Simulation summary

When tetragonal lanthanum monofluoride (space group No. 84) is calculated with DFT-r2SCAN (remark: the magnetic order is undecided), the highest magnetic moment on any atom is 0.05 Bohr magnetons and the magnetic polarization J is 0.03 T.
When tetragonal NiZrWN4 (space group No. 140) is calculated with DFT-r2SCAN, the magnetic moment is 0.00 μB per atom.
We ran DFT-r2SCAN on hexagonal LiMnP (space group No. 189) and found that its magnetic moment is 0.00 μB per atom.
We ran DFT-r2SCAN on orthorhombic NaCaVO4 (space group No. 63) and found that its bulk elastic modulus is 80 GPa.